First-principles data

CHGNet 0.3.0 (machine-learned potential) run on CuPt-ordered GaInAs₂ in #160 (remark: without LO-TO splitting) finished: highest zone-center phonon frequency = 143 cm-1
PBEsol run on RuFe2Pt in P4/mmm, +1.6% uniaxial strain along [110], other dimensions held finished: mean distance to the nearest neighbour = 2.599 Å, shortest distance from Ru to its first shell of neighbours = 2.599 Å, longest distance from Ru to its first shell of neighbours = 2.746 Å
PBEsol run on silver yttrium sulfide AgYS₂ in #166 finished: theoretical smallest direct gap = 2.013 eV
PBE run on lithium manganese cobalt oxide Li₄MnCo₃O₈ in #12 finished: largest spin moment on one atom = 2.993 μB, energy relative to the P2/m structure = -10.63 meV/atom
PET-OMat-S+D3(BJ) (machine-learned potential) run on yttrium scandium indium nitride Y₂Sc₃In₂N₇ in #160, -0.5% biaxial strain in the (0001) plane finished: energy relative to the unstrained cell = 0.786 meV/atom, mean in-plane stress, positive in tension = -2.036 GPa
PET-MAD-S 1.6 (machine-learned potential) run on Au-Cu-Sn compound Au₃CuSn₄ in #10, -1% uniaxial strain along [001] finished: volume = 21.9 Å³/atom
PBE run on copper cadmium zinc oxide CuCd₂ZnO₄ in #156 finished: density = 6.026 g/cm³, mean distance to the nearest neighbour = 2.042 Å, lattice constant a = 3.428 Å, lattice constant c = 11.31 Å, mean distance from the Cu site to its 4 nearest neighbours = 2.020 Å
PET-OMAD-S (machine-learned potential) run on yttrium bismuth oxide Y₂BiO₂ in #139, +0.75% biaxial strain in the (001) plane finished: lowest optical phonon at the zone centre (negative if imaginary) = 58.31 cm⁻¹